According to hybrid DFT (HSE06), tetragonal Mg2AuGaSe4 (space group I-42m) has a calculated band gap of 1.84 eV.
According to DFT (PBEsol), InGa2N3 (space group Imm2) (+1% biaxial strain in the (100) plane) has a distance from In to its farthest first-shell neighbor of 2.167 Å and a perpendicular strain ε_⊥ along the (100) normal of -0.612 %.
At the HSE06+D3(BJ) level, trigonal HfZrTiS6 (space group P3m1) (uniaxial [11-20] strain of -1.5%) shows a calculated band gap of 0.87 eV.
According to hybrid DFT (HSE06), orthorhombic Ag2GeTe2S (space group Cmc21) has an electron band mass of 0.12 m_e.
According to DFT (r2SCAN), tetragonal Hf3Si2 (space group P4/mbm) (biaxial ε_∥ = -0.5%, (001) plane) has an electronic density of states near the Fermi level (within about 0.2 eV) of 0.617 states/eV per atom, a strain energy E_s of 0.832 meV/atom and an average in-plane stress (tensile positive) of -1.543 GPa.
At the MACE-MPA-0 (machine-learned potential) level, orthorhombic NiSbO2 (space group C2221) (uniaxially strained by +3% along [100], zero transverse strain) (remark: doubtful: it relaxed to a cell whose proportions differ from the given one's by over 8%; without LO-TO splitting) shows an ω_max(Γ) of 513 1/cm.
At the MACE-MPA-0+D3(BJ) (machine-learned potential) level, monoclinic C4BiSbO6 (space group Cm) shows an E_f of -0.98 eV/atom.
At the DFT-LDA level, orthorhombic HfTiNi2W2 (space group Imm2) shows an electronic density of states near the Fermi level (within about 0.4 eV) of 1.202 states/eV per atom.
According to DFT-LDA, rhombohedral BaIn2SnO6 (space group R3) has an E_f of -2.15 eV/atom.
According to WC, Li2HgBr2I2 (space group P1) has a calculated band gap of 2.22 eV.
At the EAM (force field) level, tetragonal Zr8CoNi3 (space group P422) shows an isotropic shear modulus μ (Hill approximation) of 36.17 GPa, an aggregate Young's modulus Y (VRH) of 98.93 GPa, a maximum zone-centre phonon frequency ω_max of the modelled cell of 263.8 1/cm, an enthalpy of mixing ΔH_mix from the I4/mcm end members Zr2Co and Zr2Ni of 0.394 meV/atom, an isotropic Poisson ratio (VRH) of 0.368 and a longitudinal sound velocity v_l (polycrystalline) of 4.810 km/s.
According to DFT (PBEsol), tetragonal SrYNO (space group P4/mmm) has a wavenumber of the lowest-lying optical phonon at the Brillouin zone centre (negative if imaginary) of -185.9 1/cm.
At the DFT (r2SCAN) level, orthorhombic Pt3Zn (space group Fmmm) shows a length of lattice vector a of 5.562 Å, a b of 5.573 Å, a c lattice constant of 7.678 Å, a density of 18.16 g/cm³, a mean nearest-neighbour distance of 2.749 Å and a mean Zn–neighbor distance (12 nearest neighbors) of 2.761 Å.
At the vdW-DF3-opt1 level, rhombohedral SrIrGe2 (space group R-3m) shows an E_f of -0.57 eV/atom.
According to DFT (r2SCAN), Ti2RuZn (space group P4/mmm) (+2% uniaxial strain along [001]) (remark: without LO-TO splitting) has an ω_max(Γ) of 306 1/cm.
According to r²SCAN+D3(BJ)-ATM, orthorhombic Ca2SnSe2S2 (space group Pbam) has a direction-averaged hole mass m_h (harmonic mean) of 0.566 m_e and an enthalpy of mixing ΔH_mix from the Pbam end members Ca2SnS4 and Ca2SnSe4 of -25.46 meV/atom.
At the WC level, rhombohedral Hf2AlC (space group R-3m) shows a calculated band gap of 0.00 eV.
According to DFT (PBEsol), orthorhombic LaYGaSn (space group Amm2) (fixed LaYGaAl cell) has an electronic density of states near the Fermi level (within about 0.2 eV) of 0.842 states/eV per atom, a ⟨v_F⟩ of 2.603 10⁵ m/s, a free-carrier plasma energy averaged over all directions of 2.911 eV and a bulk resistivity × MFP, directional mean of 18.82 10⁻¹⁶ Ω m².
At the MACE-MPA-0 (machine-learned potential) level, cubic Ti3TaN (space group Pm-3m) (remark: without LO-TO splitting) shows an ω_max(Γ) of 459 1/cm.
According to DFT (r2SCAN), BeTe (space group F-43m) (+2.4% biaxial strain in the (110) plane) has a density of 4.814 g/cm³, a mean nearest-neighbour distance of 2.466 Å, a shortest Te nearest-neighbour distance of 2.466 Å, a distance from Te to its farthest first-shell neighbor of 2.501 Å and a perpendicular strain ε_⊥ along the (110) normal of -0.994 %. Measurements on unstrained BeTe (F-43m) find a density of 5.09 g/cm³.
According to PET-OMAD-S (machine-learned potential), orthorhombic TaPt (space group Cmcm) (under biaxial strain of +3% in the (010) plane, other dimensions fixed) (remark: without LO-TO splitting) has an ω_max(Γ) of 158 1/cm.
According to r²SCAN0, Li2TlCl3 (space group Immm) has a calculated band gap of 5.74 eV.
According to DFT-LDA, GeIn2Te4 (space group R-3m) has an E_f of -0.21 eV/atom.
According to DFT (r2SCAN), rhombohedral Sc2In2YN5 (space group R-3m) (remark: without LO-TO splitting) has an ω_max(Γ) of 629 1/cm.
According to DFT (r2SCAN), Pd3PtSi2 (space group I-42d) has a density of 10.29 g/cm³, a mean nearest-neighbour distance of 2.458 Å, a length of lattice vector a of 5.596 Å, a c lattice constant of 11.76 Å, a mean Pt–neighbor distance (10 nearest neighbors) of 2.691 Å and a mean Pd–neighbor distance (10 nearest neighbors) of 2.694 Å.
At the DFT (PBEsol) level, tetragonal BaCaW2O8 (space group I-4m2) (remark: without LO-TO splitting) shows an ω_max(Γ) of 967 1/cm.
At the HSE06+D3(BJ) level, triclinic TlIn3H4O4 (space group P1) shows an electron band mass of 0.34 m_e.
According to GFN1-xTB (tight binding), orthorhombic Ge7C (space group Amm2) (biaxial ε_∥ = -1.6%, (001) plane) has an atomic volume of 21.1 A^3/atom.
According to WC, tetragonal Mo2Ru3 (space group I4/mmm) (fixed V2Ru3 cell) has an electronic density of states near the Fermi level (within about 0.2 eV) of 1.197 states/eV per atom.
According to DFT-LDA, trigonal Zr3S2Se4 (space group P-3m1) (biaxial ε_∥ = +1%, (0001) plane) has an atomic volume of 23.3 A^3/atom.
At the PET-OMat-S (machine-learned potential) level, MnFe2Pb3 (space group Cmmm) shows an atomic volume of 20.2 A^3/atom.
According to DFT (PBEsol), monoclinic Ta5NbC3 (space group Cm) has a bulk modulus K of 280 GPa.